Formula & Space group & Method & Result \\
\hline
CsLiUBr6 & P-31c & r2SCAN+U & quadrupole coupling size (Li) 0.0069 MHz; highest NQR line (Li) 0.0035 MHz; field gradient Vzz (Br) 8.48 ×10²¹ V/m²; field gradient's asymmetry (Br) 0.68; quadrupole coupling size (Br) 63.3 MHz; highest NQR line (Br) 34.0 MHz \\
Na2BaFeV2O8 & C2/m & r2SCAN+U & quadrupole coupling size (V) 2.90 MHz; highest NQR line (V) 0.620 MHz \\
hillite (Ca2Zn(PO4)2·2H2O) & - & r2SCAN & quadrupole coupling size (Zn) 16.8 MHz; highest NQR line (Zn) 4.93 MHz; field gradient Vzz (P) -2.02 ×10²¹ V/m²; field gradient's asymmetry (P) 0.41 \\
barium manganese chloride BaMnCl4 & I41/amd & r2SCAN+U+rVV10 & quadrupole coupling size (Mn) 20.8 MHz; highest NQR line (Mn) 6.23 MHz; field gradient Vzz (Cl) 6.51 ×10²¹ V/m²; field gradient's asymmetry (Cl) 0.48; quadrupole coupling size (Cl) 12.9 MHz; highest NQR line (Cl) 6.68 MHz \\
Au6Zn2Ga intermetallic & C2/m & r2SCAN & quadrupole coupling size (Ga) 32.6 MHz; highest NQR line (Ga) 16.6 MHz \\
C10H8CuN2O6PV & P-1 & r2SCAN+rVV10 & quadrupole coupling size (V) 5.18 MHz; highest NQR line (V) 1.10 MHz; field gradient Vzz (P) -3.72 ×10²¹ V/m²; field gradient's asymmetry (P) 0.62 \\
magnesium hafnium zirconium nitride Mg3Hf2ZrN6 & C2/m & r2SCAN & quadrupole coupling size (Zr) 10.4 MHz; highest NQR line (Zr) 3.12 MHz \\
La2Pd2Cu3 intermetallic & C2/m & r2SCAN & quadrupole coupling size (Pd) 197 MHz; highest NQR line (Pd) 58.2 MHz \\
Sr2Ir2Cu intermetallic & Immm & r2SCAN & quadrupole coupling size (Cu) 28.4 MHz; highest NQR line (Cu) 14.9 MHz \\
zirconium titanium tin oxide ZrTiSnO6 & P42nm & r2SCAN & quadrupole coupling size (Ti) 12.0 MHz; highest NQR line (Ti) 2.36 MHz; field gradient Vzz (Sn) -4.83 ×10²¹ V/m²; field gradient's asymmetry (Sn) 0.06 \\
Mg2In8Bi intermetallic & P4/mmm & r2SCAN & quadrupole coupling size (Bi) 272 MHz; highest NQR line (Bi) 45.3 MHz \\
CsCrP2O7 & P21/c & r2SCAN+U & quadrupole coupling size (Cr) 2.47 MHz; highest NQR line (Cr) 1.25 MHz \\
La2MgRh3As4 & P-4m2 & r2SCAN & quadrupole coupling size (Mg) 0.276 MHz; highest NQR line (Mg) 0.083 MHz \\
copper manganese gallium selenide Cu2MnGaSe4 & I-4 & r2SCAN & quadrupole coupling size (Ga) 0.275 MHz; highest NQR line (Ga) 0.138 MHz; field gradient Vzz (Se) 13.7 ×10²¹ V/m²; field gradient's asymmetry (Se) 0.15 \\
bismuth gallium chloride BiGaCl4 & C2/c & r2SCAN+rVV10 & quadrupole coupling size (Bi) 61.6 MHz; highest NQR line (Bi) 9.68 MHz \\
CsLi2TeI & I4mm & r2SCAN+rVV10 & quadrupole coupling size (Li) 0.157 MHz; highest NQR line (Li) 0.082 MHz; field gradient Vzz (Te) 0.21 ×10²¹ V/m²; field gradient's asymmetry (Te) 0.00; field gradient Vzz (I) -2.00 ×10²¹ V/m²; field gradient's asymmetry (I) 0.00 \\